Formula & Space group & Case & measured & Theory & Remark & Ionization energy [eV] \\
\hline
TlBiSeTe (11-20) surface & R3m, rhombohedral & d$_{slab}$ = 8.7 Å & - & DFT-PBE & - & 4.46 \\
ZrO$_2$ (100) surface & Pca2$_1$, orthorhombic & d$_{slab}$ = 7.8 Å & - & HSE06@PBE & - & 8.55 \\
In2SeS & Pmn21 & (100) surface, 8.2 Å film & - & PBE+D3(BJ) & - & 5.70 \\
rock-salt CaSe (001) surface & - & d$_{slab}$ = 14.7 Å & - & HSE06@PBE & - & 5.34 \\
LiScO$_2$ (001) surface & P4$_1$2$_1$2, tetragonal & d$_{slab}$ = 9.9 Å & - & DFT-r2SCAN & - & 5.23 \\
Sb$_4$S$_3$Se$_3$ & P2/m, monoclinic & isolated sheet, layer count 1 & - & PBE+D3(BJ) & - & 5.50 \\
GeSe & - & neutral V$_{Se}$ center in a sheet, periodic cell with 36 atoms & - & DFT-PBE & - & 4.48 \\
Bi$_3$SbTe$_6$ & Pm, monoclinic & isolated sheet, layer count 1 & - & DFT (LDA) & - & 5.43 \\
GeSiO$_4$ (001) surface & P2$_1$/c, monoclinic & d$_{slab}$ = 9.4 Å & - & HSE06@PBE & - & 8.51 \\
WMoS$_2$Se$_2$ & - & isolated sheet & - & DFT-r2SCAN & doubtful & 6.10 \\
AlLiBr4 (100) & Cmmm, #65 & slab thickness = 16.8 Å & - & HSE06@PBE & - & 6.96 \\
RbTlSnF$_6$ (11-20) surface & P3m1, trigonal & d$_{slab}$ = 12.4 Å & - & DFT-HSE06 & - & 8.62 \\
alpha-MgH2 & P42/mnm & (100) surface, 11.3 Å film & - & DFT-PBE & - & 6.08 \\
Mo$_3$Se$_5$S & - & isolated sheet & - & HSE06@PBE & doubtful & 5.61 \\
K$_4$HgP$_2$ (11-20) surface & R-3m, rhombohedral & d$_{slab}$ = 11.2 Å & - & DFT-PBEsol & - & 2.72 \\
HfSiO$_4$ (10-10) surface & P6$_3$mc, hexagonal & d$_{slab}$ = 5.1 Å & - & DFT-r2SCAN & - & 7.93 \\
SnGeSi & Cm & (010) surface, 6.3 Å film, hydrogen-capped & - & HSEsol & - & 5.20 \\
Bi$_3$SbS$_3$Te$_3$ & Pm, monoclinic & isolated sheet, layer count 1 & - & PBE+D3 & doubtful & 5.50 \\
epsilon-GaTe & P-6m2, hexagonal & isolated sheet, 3-layer slab & GaTe (C2/m): ionisation energy = 4.95 eV & DFT (LDA) & - & 4.83 \\
ScSbSe$_2$Te & R3m, rhombohedral & isolated sheet, layer count 1 & - & rev-vdW-DF2 & doubtful & 6.27 \\
CsCl-type CsH (110) surface & - & d$_{slab}$ = 5.4 Å & - & HSEsol & - & 3.45 \\
LaTaO$_4$ (010) surface & P2/c, monoclinic & d$_{slab}$ = 5.7 Å & - & DFT-r2SCAN & - & 7.09 \\
wurtzite InN (11-20) surface & - & d$_{slab}$ = 7.1 Å & - & DFT (LDA) & - & 5.63 \\
InTe & P-6m2 & sheet, 3 layers & - & HSE06+D3(BJ) & - & 5.12 \\